First-principles data

compound	space group	system	theory	remark	result	expt.
wurtzite ZnS	#186	sheared by +2.25% between the [0001] and [11-20] axes	DD-r2SCANH	-	computed smallest direct gap 3.883 eV	unstrained ZnS (2H, P63mc): band gap 3.91 eV (2 K, gap at Gamma)
monoclinic PbZn₅S₄Te₂	#8	-	DFT-HSE06	-	computed smallest direct gap 2.244 eV	-
rhombohedral Al₄C₃	#166	-	GW (G₀W₀@HSE06)	-	computed smallest direct gap 3.038 eV	-
MoW3O12	Pm	+0.8% biaxial strain in the (001) plane	DFT-HSE06	doubtful: two programs disagree under PBEsol	computed smallest direct gap 2.393 eV	-
NaAlNH	P63mc	-	CAM-B3LYP	-	computed smallest direct gap 8.017 eV; VRH shear modulus G 64.73 GPa; Hill Young's modulus EH 157.1 GPa; second-order elastic constant C11 252.8 GPa; second-order elastic constant C12 74.79 GPa; second-order elastic constant C13 28.79 GPa	-
orthorhombic Ba₂SrCdS₄	#65	-	evGW0@r2SCAN	-	computed smallest direct gap 2.745 eV	-
monoclinic AgVF₆	#12	-	DFT-HSE06	-	computed smallest direct gap 2.115 eV	-
cubic LaPdAs	#216	lattice fixed to that of LaPdSb	B1WC	-	computed smallest direct gap 0.921 eV	-
Sr3Ag2Mg2P4	P-3m1	-1% biaxial strain in the (10-10) plane	CAM-B3LYP	-	computed smallest direct gap 3.867 eV; energy relative to the unstrained structure 2.136 meV atom⁻¹; average in-plane normal stress (+ tensile, − compressive) -1.291 GPa	-
InGa4Sb5	R3m	-1.2% biaxial strain in the (0001) plane	DFT-HSE06	-	computed smallest direct gap 0.467 eV; energy relative to the unstrained structure 3.261 meV atom⁻¹; average in-plane normal stress (+ tensile, − compressive) -1.470 GPa	-
tetragonal InAlN₂	#122	uniaxial strain ∥ [001]: -1.5%	AM05	-	computed smallest direct gap 1.399 eV	Al0.5In0.5N (alloy, wurtzite, P63mc): optical gap 2.56 eV (film, sputtered on sapphire, degenerate n-type 10^20-10^21 cm-3, Burstein-Moss shifted)
tetragonal MgAg₂SiTe₄	#121	-1% equibiaxial strain in (100)	SG4	-	computed smallest direct gap 0.568 eV	-
orthorhombic GaAl₂P₃	#44	-	DFT-HSE06	-	computed smallest direct gap 2.631 eV	-
orthorhombic FrHO	#36	-	DD-r2SCANH	-	computed smallest direct gap 6.395 eV	-
Mg2GeO4	Imma	at 12 GPa	DFT-HSE06	-	computed smallest direct gap 5.249 eV	Mg2GeO4 (spinel, Fd-3m): optical gap 5.1 eV (film, spectroscopic ellipsometry)
arsenopyrite-type FeAsTe	-	uniaxial strain ∥ [010]: -2%	DFT-PBEsol	-	computed smallest direct gap 0.784 eV	-